First-principles data

[r2SCAN meta-GGA] CsCuS [P63/mmc]: min. optical phonon freq. at Γ (imag. as negative) = 47.31 cm^-1, average κL at 300 K = 2.389 W/m-K, κL perpendicular to c at 300 K = 2.665 W/m-K, lattice thermal conductivity κL along c at 300 K = 1.837 W/m-K, κl,avg (300 K, no isotope scattering) = 2.401 W/m-K
[GGA-PBEsol] In4GaP4Bi [Imm2]: ΔHf = -0.12 eV/atom
[MS-B86bl] RhAl3 [Cmcm]: density of states within about 0.2 eV of the Fermi energy = 0.246 states/eV per atom
[GGA-PBEsol] CaCd2Al2Se6 [P1], fixed CaMg2Al2Se6 cell: min. optical phonon freq. at Γ (imag. as negative) = 38.92 cm^-1, ⟨ε∞⟩ = 6.070, directionally averaged long-wavelength refractive index = 2.464
[HSE06+D3(BJ)] LuBiO2I2 [P4mm] (remark: without LO-TO splitting): maximum zone-center phonon frequency (no LO-TO splitting) = 498 cm^-1
[HSE06 hybrid DFT] RbTaF3 [Pm-3m], -0.75% biaxial strain in the (001) plane: calculated bandgap = 0.00 eV
[DFT-LDA] filled β-cristobalite-type CsTaN2 [Fd-3m]: volume per atom = 21.4 Å³/atom
[HSE06 hybrid DFT] TiTa2Mo3 [Cmm2]: calculated bandgap = 0.00 eV
[GGA-PBEsol] bcc vanadium metal: K0 = 197 GPa; vs measured: bulk modulus = 158 GPa
[PET-OMat-S (machine-learned potential)] ordered Cd0.5Mg0.5Se0.25Te0.75 [Pmm2]: K0 = 37 GPa
[PET-OMat-S (machine-learned potential)] AlBN2 [P-4m2], external pressure of 10 GPa: volume per atom = 7.9 Å³/atom
[HISS] La3BiO3 [C2/m]: calculated minimum direct band gap = 1.440 eV
[PET-OMat-S (machine-learned potential)] CrPb2 [P6422]: volume per atom = 26.3 Å³/atom
[HISS] La6Cd3In [Pmm2], on the lattice of La6Tl3In (remark: doubtful: it relaxed to a cell whose proportions differ from the given one's by over 8%): density of states within about 0.2 eV of the Fermi energy = 0.956 states/eV per atom
[r2SCAN meta-GGA] Hf3SnO8 [P-43m]: min. optical phonon freq. at Γ (imag. as negative) = 113.2 cm^-1, average κL at 300 K = 3.684 W/m-K, κl,avg (300 K, no isotope scattering) = 3.689 W/m-K
[RPA@r2SCAN] CsRbPdH2 [R3m]: ΔHf = -0.27 eV/atom